Simulation summary

crystal; symmetry; case; method; remark; root-mean-square displacement of atoms from their ideal lattice positions [Å]; maximum principal strain across cells, referenced to the volume-matched perfect crystal, with an uncertainty of up to 2 percentage points [%]
TiSi2; #70; randomly placed F atoms on Si sites, 11.9 per 100 lattice sites, or 18% of the Si sites; GGA-PBEsol; the lattice partly rebuilt itself on relaxing; 0.40; 1.7
CaSi2; #166; antisite disorder, long-range order parameter 0.75, where 1 is ordered and 0 random; GGA-PBEsol; the lattice partly rebuilt itself on relaxing; 0.70; 2.6